Formula, Space group, Method, Magnetization M [μB/atom]
TiO(C2O4), "Immm, no. 71", r2SCAN+rVV10, 0.00
PbLaSbO6, "P312, no. 149", r2SCAN, 0.00
Sr2LaTaO6, "P21/c, no. 14", r2SCAN, 0.00
Li3Pd3InGa2Ge3, "Pbam, no. 55", r2SCAN, 0.00
AlGeSbTe, "P3m1, no. 156", r2SCAN, 0.00
LiNbTeO6, "P312, no. 149", vdW-DF-cx, 0.00
Sr2GaHf2N5, P3m1, r2SCAN+rVV10, 0.00
CsCl-type KI, -, vdW-DF3-opt2, 0.00
Zr2Cu, I4/mmm, r2SCAN+rVV10, 0.00
BaPtAl2, "Cmcm, no. 63", r2SCAN, 0.00
KCl3, "P21, no. 4", r2SCAN+rVV10, 0.00
Ti2In5, "P4/mbm, no. 127", r2SCAN+rVV10, 0.00